Simulation summary

GGA-PBEsol gives PbCdO₃ (space group R3̄, No. 148) a formation enthalpy of -1.00 eV per atom.
r²SCAN gives HfNbCSb (space group P63mc) a formation enthalpy of -0.70 eV per atom.